Simulation summary

adsorbate-free AlN(10-10), etch step *NH2 + *NH → *N + NH3(g) (NH3 forming from NH2 and a neighbouring NH; once the site has reacted with 3 HCl), cell area 0.93 nm² by r2SCAN+rVV10 (remark: not checked against measurements; other bonds change too; the initial surface may have a lower form) -> reaction energy (to separated products), optimal site found 3.56 eV
bond scission of adsorbed BHF that gives BH* and F* on iridium (111) by optB88-vdW//rev-vdW-DF2 (remark: not checked against measurements) -> reaction energy with each species adsorbed separately 0.57 eV
hydroxylated wurtzite ZnO(0001), with 5.6 bridging OH per nm², etch step *Zn + *OH + HF(g) → *Zn-F + H2O(g) (HF turning OH into H2O), 1.08 nm² cell by RPBE//r2SCAN+rVV10 (remark: not checked against measurements; the polar slab has an unscreened field; the product is barely a minimum) -> energy change from the separated reactants to the products as adsorbed, desorption not included -0.81 eV, ΔE_des of the gaseous product 0.36 eV
cleavage of chlorine from surface-bound RuCl2(CO)2, with RuCl(CO)2 and Cl both staying adsorbed, on RuAl(100) terminated by aluminum by r2SCAN+rVV10//rev-vdW-DF2 (remark: this method puts whole depositions too far uphill) -> reaction energy with each species adsorbed separately -0.41 eV
amorphous SiO2 with 4.1 OH per nm², reaction O-[C4H12NSi]* + RuCp2 → O-Ru(C5H5)* + [C4H12NSi]C5H5 (RuCp2 = bis(cyclopentadienyl)ruthenium) at a full inhibitor layer of bis(dimethylamino)dimethylsilane (bound by SiMe2(NMe2)2 + H* → SiC4H12N* + C2H7N; 2.1 per nm²), 1.45 nm² cell by r2SCAN+rVV10 (remark: not checked against measurements; one patch of a glass that a learned potential made; the slab has a lower form) -> adsorbed-product state energy with respect to the isolated reactants 3.07 eV, reaction energy to the fully separated products, referenced to the separated reactants 3.61 eV
decomposition of *CH3NC to *CH3N and *C over γ-TiAl(110) with Al termination by rev-vdW-DF2 (remark: not checked against measurements) -> reaction energy with each species adsorbed separately -0.69 eV
the reaction Hf(HN(CH3)2)N* → HfN* + HN(CH3)2* on Hf/N-terminated HfN(100) by RPBE//rev-vdW-DF2 (remark: this method puts whole depositions too far uphill; the program warned about an electronic state) -> reaction energy with each species adsorbed separately 0.47 eV
the reaction CHNH2* → NH2* + CH* on Al/Ni-terminated NiAl(110) by rev-vdW-DF2 (remark: not checked against measurements) -> reaction energy with each species adsorbed separately -0.44 eV
W(110) with 3.5 I per nm² on its terrace, etch step *WI + *I → WI2(g) (the W is an adatom, and takes I from the terrace), 1.13 nm² cell by rev-vdW-DF2//r2SCAN+rVV10 (remark: not checked against measurements; another form of the site takes a further ligand with no barrier; the open-shell product is less sure) -> reaction energy to the separated products 7.40 eV
scission of chemisorbed Ta(CH3NCH2) into adsorbed Ta and adsorbed CH3NCH2 on Al-terminated Al3Ta(110) by rev-vdW-DF2 (remark: this method puts whole depositions too far uphill) -> reaction energy with each species adsorbed separately 1.10 eV
elementary step OSiO* → SiO* + O* on the Ru/Si-terminated (110) surface of RuSi in the CsCl structure type by rev-vdW-DF2 (remark: not checked against measurements; the surface itself rearranges; a pose that displaces a surface atom is lower) -> reaction energy with each species adsorbed separately 0.81 eV
cleavage of hydrogen from surface-bound C2H4, with CH2CH and H both staying adsorbed, on Mo3Si(110) terminated by silicon by rev-vdW-DF2 (remark: not checked against measurements) -> reaction energy with each species adsorbed separately 0.15 eV
bare a-Al2O3, reaction [C4H12NSi]* + MoCl5 → Cl* + [C4H12NSi]MoCl4* at a full inhibitor layer of (dimethylamino)trimethylsilane (bound by SiMe3(NMe2) → SiC4H12N* + CH3*; 0.9 per nm²), supercell area of 1.11 nm² by optB88-vdW//r2SCAN+rVV10 (remark: not checked against measurements; in the adsorbed product the ligand only bridges to the surface; one patch of a glass that a learned potential made) -> adsorbed-product state energy with respect to the isolated reactants -0.40 eV
bond scission of adsorbed SiHF2 that gives SiF2* and H* on ruthenium (0001) by r2SCAN+rVV10//rev-vdW-DF2 (remark: not checked against measurements) -> reaction energy with each species adsorbed separately -0.03 eV
amorphous SiO2 with one OH group to six Si (modelled as Si36O75H6), reaction Si-O + NH3 → Si-NH2 + H-O of one molecule with one Si-O bond, at one 1.61 Å bond picked as typical, with the attacked Si bonded to 4 O, and the leaving O to 2 Si at an angle of 156° to the bond by rev-vdW-DF2 on r2SCAN+rVV10 geometries (remark: the same calculation in r2SCAN+rVV10 missed its lab check on reaction energies; the glass is a bond-switching model) -> reaction energy ΔE referenced to the isolated molecule and the bare glass, negative if favorable 0.99 eV
amorphous Si4O5N2, reaction Si-O + NH3 → Si-NH2 + H-O of one molecule with one Si-O bond, mean over 3 typical bonds by r2SCAN on r2SCAN+rVV10 geometries (remark: the same calculation in r2SCAN+rVV10 missed its lab check on reaction energies; a learned potential made the glass; at some sites the attacked bond doesn't fully break) -> reaction energy ΔE referenced to the isolated molecule and the bare glass, negative if favorable 1.83 eV
bond scission of adsorbed CCHCHCHCHCC that gives CCHCHCCHCC* and H* on molybdenum (110) by RPBE//rev-vdW-DF2 (remark: not checked against measurements) -> reaction energy with each species adsorbed separately -0.26 eV
amorphous ZrO2, reaction Zr-O + H2 → Zr-H + H-O of one molecule with one Zr-O bond, at one 2.01 Å bond picked for a low transition state, with the attacked Zr bonded to 7 O, and the leaving O to 2 Zr at an angle of 150° to the bond by rev-vdW-DF2 on r2SCAN+rVV10 geometries (remark: the same calculation in r2SCAN+rVV10 missed its lab check on reaction energies; a learned potential made the glass; other bonds change too; the search is unsure in glasses with a metal; the attacked bond doesn't fully break) -> reaction energy ΔE referenced to the isolated molecule and the bare glass, negative if favorable 0.53 eV
SiBr3N(CH3)2* → SiBr2N(CH3)2* + Br* on C49 TiSi2(021) (Si-terminated, a < c < b setting) by rev-vdW-DF2 (remark: not checked against measurements) -> reaction energy with each species adsorbed separately -1.31 eV
dissociation step CH2C(CH2)N(ad) → CH2CN(ad) + CH2(ad) on Ni/Si-terminated NiSi(111) precovered with 13.0 × 10¹⁴ Si atoms/cm², A = 1.16 nm² by r2SCAN+rVV10//rev-vdW-DF2 (remark: not checked against measurements) -> reaction energy with each species adsorbed separately 0.09 eV
decomposition of adsorbed AlCp(CH3CH(CH2)CH3)2 to adsorbed AlCp(CH3CH(CH2)CH3) and adsorbed CH3CH(CH2)CH3 on the Al/Co-terminated (110) surface of CoAl by rev-vdW-DF2 (remark: this method puts whole depositions too far uphill; the program warned about an electronic state) -> reaction energy with each species adsorbed separately -0.56 eV
amorphous HfO2 with 6.7 OH per 100 Å² of surface, reaction pyrrole → NC4H4* + H* (by N-H scission), supercell area of 1.19 nm² by r2SCAN+rVV10 (remark: not checked against measurements; one patch of a glass that a learned potential made) -> ΔE_rxn (separated reactants → adsorbed products, surface annealed) -0.69 eV
breakdown of CHC already adsorbed on Si-terminated TaSi2(10-12) into CH* and adsorbed C by r2SCAN+rVV10//rev-vdW-DF2 (remark: not checked against measurements; the surface itself rearranges) -> reaction energy with each species adsorbed separately 0.47 eV
bare Cu(111) surface, reaction benzotriazole → C6H4N3* + H* (by N-H scission), supercell area of 0.88 nm² by optB88-vdW//r2SCAN+rVV10 (remark: not checked against measurements) -> adsorbed-product state energy with respect to the isolated reactants -0.95 eV